DFT results

VMoPd intermetallic (space group P4/nmm, No. 129) was studied in DFT (r2SCAN), where its volume dependence of the magnetic moment, ∂ln m/∂ln V equals 16.3 and its incompressibility K equals 216 GPa. gold indium chloride (AuInCl4) (space group I-4, No. 82) was studied in r²SCAN+rVV10, where its me* equals 0.44 mₑ. Within DFT (r2SCAN), Ca2Au3ZnGe4 (space group P-4m2) is found to have a volume-normalized absorption cross section of a small nanosphere in water (400–700 nm) of 17 μm²/μm³ and a volume-normalized absorption cross section of a small nanosphere in water (700–1350 nm) of 7.6 μm²/μm³. barium actinium plutonium oxide (BaAcPuO6) (space group P-31c, No. 163) was studied in DFT (r2SCAN), where its me* in the ab plane equals 11 mₑ and its me* along c equals 17 mₑ. Sc5CS4 (space group I4/m, No. 87) was studied in DFT (r2SCAN), where its average net Bader charge per Sc atom equals 1.68 e, its average net Bader charge per C atom equals -2.27 e and its average net Bader charge per S atom equals -1.53 e. Sc5Hf intermetallic (space group Amm2, No. 38) was studied in DFT (r2SCAN), where its average Bader volume per Sc atom equals 19.5 Å^3 and its average Bader volume per Hf atom equals 44.1 Å^3. Within r²SCAN+rVV10, C18H15Cl3O2 (space group P-1, No. 2) is found to have a hole effective mass along the b axis of 1.4 mₑ, an effective mass of holes at 15° to the a-axis of 16 mₑ and an effective hole mass along a direction tilted 13° from the normal to the a–b plane of 20 mₑ. NiSr2O3Cl (space group P4/nmm, No. 129) was studied in r²SCAN+U, where its absolute value of the nuclear quadrupole coupling constant of chlorine equals 1.13 MHz and its highest zero-field quadrupole resonance frequency of the Cl nuclei equals 0.566 MHz. BaPb2IF5 (space group P4/nmm) was studied in DFT (r2SCAN), where its electron effective mass mn* (density of states) equals 0.46 mₑ, its conduction-band effective DOS at 300 K equals 7.8e+18 cm^-3, its energy difference between the first and second conduction bands equals 0.38 eV, its mh* equals 1.0 mₑ, its hole density-of-states effective mass equals 4.0 mₑ and its valence-band effective DOS at 300 K equals 2e+20 cm^-3. SbBr3 (space group Pnma) was studied in r²SCAN+rVV10 shifted to the HSE06 gap, where its long-wavelength index of refraction equals 2.18, its electronic part of the relative permittivity (εel) equals 4.74, its refractive index at a wavelength of 589 nm equals 2.29, its Δn (long-wavelength limit) equals 0.134, its birefringence at a wavelength of 589 nm equals 0.164 and its Vd equals 14. Experiment gives SbBr3 (orthorhombic) a refractive index of 1.74 (at 589 nm, 298 K). Experiment gives SbBr3 (phase not stated) a size of the birefringence of 0.05 (at 589 nm). Y4Pd2Cu intermetallic (space group R-3m, No. 166) was studied in DFT (r2SCAN), where its product of resistivity and electron mean free path along the least favourable axis equals 17.6 ×10⁻¹⁶ Ω m². Within DFT (r2SCAN), Ru2ZrGa intermetallic (space group Fm-3m, No. 225) is found to have an average net Bader charge per Ru atom of -0.91 e, an average net Bader charge per Zr atom of 1.56 e and an average net Bader charge per Ga atom of 0.25 e. Li2BiNpSe4 (space group P2/m) was studied in DFT (r2SCAN), where its volume equals 24.6 A^3/atom. Within DFT (r2SCAN), nickel platinum sulfide (NiPt2S4) (space group Fd-3m, No. 227) is found to have a Ni-site Vzz of 0.00 ×10²¹ V/m², a S-site Vzz of -1.39 ×10²¹ V/m², a S quadrupolar asymmetry parameter ηQ of 0.00, an absolute value of the nuclear quadrupole coupling constant of sulfur of 2.33 MHz and a highest zero-field quadrupole resonance frequency of the S nuclei of 1.16 MHz. Within r²SCAN+SOC, lanthanum manganese antimonide (La6MnSb2) (space group P-62m, No. 189) is found to have a magneto-crystalline anisotropy energy density K_MCA of -0.080 MJ/m³ and an E_MCA of -0.15 meV per magnetic atom. Within DFT (r2SCAN), lanthanum zinc zirconium nitride (LaZnZr2N4) (space group Cmcm, No. 63) is found to have a Zn–N nearest-neighbor distance of 1.97 angstrom, a Zr–N nearest-neighbor distance of 2.10 angstrom and a La–N nearest-neighbor distance of 2.53 angstrom.